Computed values

## Ni$_5$Ge [C2/m, #12], same cell size and shape as Pd$_5$Ge
PBEsol results
net magnetic moment μ: 0.23 μB per atom

## BaCaBiBr [R$\bar{3}$m, #166]
DD-r²SCANH results
calculated VBM–CBM gap: 2.97 eV

## RbAlBiH [R3m, #160]
PBEsol results
remark: doubtful
m$_h$* (harmonic average over directions): 0.115 m₀

## InZrSc5Sn [Amm2]
LDA results
density of states within about 0.2 eV of the Fermi energy: 1.711 states/eV per atom

## LaCuF$_4$ [P4/mmm, #123]
r2SCAN results
lowest ω$_{opt}$(Γ) (< 0 if imaginary): -82.04 cm^-1

## YMnCuAs$_2$ [I$\bar{4}$m2, #119]
HSE06 results
remark: not the ground state
density of states within about 0.2 eV of the Fermi energy: 0.398 states/eV per atom
electron spin polarization in an energy window around E$_F$: -36.06 %
largest single-site spin moment (m$_{max}$): 3.960 Bohr magnetons

## AlSiSbN$_4$ [R3, #146]
HSE06 results
calculated E$_g$^dir: 3.323 eV
m$_h$* (harmonic average over directions): 1.605 m₀

## Ti$_4$P$_5$ [I4/m, #87]
N12 results
density of states within about 0.2 eV of the Fermi energy: 0.411 states/eV per atom

## Mn$_3$Ni [Pm$\bar{3}$n, #223]
MEAM (force field) results
polycrystalline shear modulus in the Voigt-Reuss-Hill approximation: 63.88 GPa
Young's modulus (Voigt–Reuss–Hill average): 167.1 GPa
elastic stiffness constant C$_{11}$: 257.1 GPa
elastic stiffness constant C$_{12}$: 89.04 GPa
elastic stiffness constant C$_{44}$: 53.12 GPa
ν$_{VRH}$: 0.308

## LaNiO$_6$Br [P312, #149]
r2SCAN results
remark: not the ground state; doubtful: two programs disagree under PBEsol
polycrystalline shear modulus in the Voigt-Reuss-Hill approximation: 53.32 GPa
Young's modulus (Voigt–Reuss–Hill average): 142.0 GPa
elastic stiffness constant C$_{11}$: 236.2 GPa
elastic stiffness constant C$_{12}$: 122.9 GPa
elastic stiffness constant C$_{13}$: 91.67 GPa
largest single-site spin moment (m$_{max}$): 1.657 Bohr magnetons

## Ag$_2$CuAu$_2$ [I4mm, #107]
AM05 results
remark: doubtful
density of states within about 0.2 eV of the Fermi energy: 0.255 states/eV per atom

## MnOs4Co2Pd [I4/mmm]
HSE06 results
remark: doubtful: the cell isn't fully relaxed
calculated VBM–CBM gap: 0.00 eV